First-principles data

Task: estimate the SCAN+rVV10 result for the neutral C interstitial (C(i)) in Pd5La2P2 (P4/mmm) (36-atom cell).
Answer: density of states within about 0.4 eV of the Fermi energy 0.324 states/eV per atom

Task: estimate the r2SCAN result for As substituting for Se (As(Se)) (site 1 of 2) in MnSe (R-3m) (1 in 12) (remark: not the ground state).
Answer: density of states within about 0.4 eV of the Fermi energy 0.435 states/eV per atom, spin polarisation of the electronic states near the Fermi level 11.11 %, total magnetic moment per cell 54.38 μ_B and highest spin magnetic moment among all atomic sites 4.247 μ_B